First-principles data

crystal	space group	method	bulk modulus B_0 [GPa]
Tl2Zn3Se4	Pmc21	DFT-r2SCAN	36